First-principles data

According to HISS, an O vacancy near the interface of amorphous Al2O3 on amorphous InGa3Zn2O8 (6.3 Å into the amorphous InGa3Zn2O8 from interface 1, at a site bonded to 1 Ga + 2 In + 1 Zn) (remark: one site in one model; shallow levels aren't counted; a lower structure may be missing) has an equilibrium trap charge state with E_F at E_v of a-InGa3Zn2O8 of 2 e and a stable charge state with the Fermi level at the conduction band minimum of a-InGa3Zn2O8 of 0.00 e.

According to r2SCAN, V_O with 2 added F near the a-HfO2/a-InGa3Zn2O8 interface (2.0 Å into the amorphous HfO2 from interface 1) (remark: one site in one model; shallow levels aren't counted; includes a wider rearrangement of the stack) has an equilibrium trap charge state with E_F at E_v of a-InGa3Zn2O8 of 2 e and a stable charge state with the Fermi level at the conduction band minimum of a-InGa3Zn2O8 of 0.00 e.